Computed values

Cr2GaC MAX phase, Pb replacing Ga (PbGa), 12.5% Pb doping | HISS (remark: doubtful) | M_tot per cell 46.82 μB
ordered InP0.4Sb0.6 (space group #8), Pb replacing In (PbIn) (site 3 of 5), 1 of 15 replaced | r2SCANh (remark: doubtful) | M_tot per cell 1 μB | highest spin moment of any atom 0.059 μB
double perovskite Ca2FeOsO6 (space group P21/c), neutral F interstitial, 40-atom cell | r2SCAN (remark: doubtful: the moment doesn't fit the electron count, so bands are partly filled on this k-mesh) | M_tot per cell 20.67 μB | highest spin moment of any atom 3.955 μB
lanthanum cobalt platinum oxide (La2CoPtO6) (space group #14), neutral O vacancy (VO) (site 2 of 3), 40-atom supercell | r2SCAN | M_tot per cell 12 μB | highest spin moment of any atom 2.550 μB